* Ge2SeTe in Pmc21, sheet, 1 layer: rev-vdW-DF2 valence band maximum below the vacuum level 4.5 eV